Calculated properties

DFT-HSE06 gives Al at the Si site near the SiO2-on-Al0.25Ga0.75N polar-face interfaces (amorphous SiO2 on Al0.25Ga0.75N(0001) (metal polarity), interface 1, 1.7 Å into the SiO2, O coordination 4) (remark: one site in one model; involves a charge at which the stack's own anions bond to each other; this method missed its lab check; includes rebonding) a vertical charge transition level above the Al0.25Ga0.75N VBM (charge +1 → 0) of 3.98 eV, a lattice relaxation energy following the vertical +1 → 0 transition of 3.34 eV and a total mass-weighted displacement, +1/0 of 4.3 amu^½ Å.